According to LAK ΔSCF on r²SCAN geometries, a Ga atom (neighbours O at 1.88, 1.90, 1.92, 2.06 and 2.19 Å; nearest metal In at 2.95 Å; 3.43 Å from the defect) at an O vacancy (charge +2; the missing O was bonded to 2 In and 2 Ga; nearest metals Ga at 2.0 Å, Ga at 2.3 Å, In at 2.5 Å, In at 2.5 Å and Ga at 3.0 Å) in amorphous InGaZnO₄ cooled from the melt at 3 K/ps (remark: not checked against measurements; a learned potential made the glass; without the cell's charged background, about 0.2 eV higher per unit of positive charge) has a ΔEB(Ga 2p) with respect to the pristine-film Ga average of 0.70 eV.

At the r²SCAN with semicore states level, an O atom (bonded to 4 In at 2.07 to 2.30 Å) in amorphous In-Ga oxide (In:Ga = 3:1) (defect-free, quenched sample 1) (remark: such values missed their lab check; a learned potential made the glass) shows a nuclear quadrupole coupling constant C_Q of ¹⁷O of 3.25 MHz.

According to ωB97M-V/SMD//B3LYP-D4 with 12 explicit outer waters, [VO₂(C₂H₄NO₂)(H₂O)](aq) (trigonal bipyramidal, singlet, ligand bound by 1 amine N and 1 carboxyl O; ligand, in any protonation state: glycinate) has a sum of IAO charges on the outer-shell water molecules of 0.06 e.

According to PBEsol on HSE06 geometries, Fe substituting for Hf in m-hafnium dioxide (charge +1, spin 5/2, about C1 symmetry, nucleus: Fe with 6 O at 1.80 to 2.21 Å, part of the defect and with the most spin) (remark: not a gapped ground state in this method) has a spin-up minus spin-down electron count in the atom's Voronoi cell of 3.252 electrons.

At the rev-vdW-DF2//r²SCAN+rVV10 level, the reaction O-HfI3* + H → O-HfI2* + HI (ligand's removal by a hydrogen atom; following O-H* + HfI4 → O-HfI3* + HI; the grafted Hf is bonded to one O and one OH of the surface) on hydroxylated α-cristobalite SiO₂(101) with 4.9 single silanols per nm² (1.63 nm² supercell) (remark: not checked against measurements; no saddle was found) shows an energetic span δE, max(Ej − Ei) with state j after state i, desorption included of 0.76 eV.

According to DFT (LDA), polar orthorhombic (Pca21) Hf₀.₅Zr₀.₅O₂ with Lu on 3.12% of the cation sites and Ta on 3.12% of the cation sites (cell and ions relaxed to zero stress, single Hf₁₅Zr₁₅LuTaO₆₄ SQS cell) (remark: not checked against measurements) has a K_VRH of 230 GPa and a shear modulus (Voigt–Reuss–Hill average) of 114 GPa.

At the rev-vdW-DF2 level, an adlayer of NH₃ on the Si-terminated (111) surface of C54 TiSi₂ (supercell area of 1.36 nm²) (remark: not checked against measurements; the surface itself rearranges; at best metastable in rev-vdW-DF2; a forced packing, past saturation) shows an adsorption energy per adsorbate averaged over the adlayer, 5.1 per square nanometre, negative if bound of -0.25 eV.

According to RPBE//PBE0-D3(BJ), the gas-phase reaction Al(C2H5)2I → AlH(C2H5)I + C2H4 (remark: the same calculation in ωB97M-V missed its lab check on main-group barriers) has a one-step enthalpy of activation, 298 K of 122.4 kJ/mol.